DFT results

crystal	system	theory	remark	ΔBE(O 1s) relative to gas-phase acacH (O bonded to C) [eV]	initial-state part of the O 1s shift (relative to O bonded to C in gaseous Hacac) [eV]	ΔBE_fs(O 1s) relative to O bonded to C in gas-phase Hacac [eV]
bare monoclinic ZrO2(001)	O atom (in C5H7O2; bonded to C, and to Zr of the surface; accepting an H bond from O) of reacted acetylacetone (enol) (split into C5H7O2 (on Zr) and H (on O)), coverage 0.93 per nm²	r2SCAN ΔSCF on r2SCAN+rVV10 geometries	not checked against measurements; the surface is metastable, as it has a lower form; other products may be lower	0.55	1.91	-1.36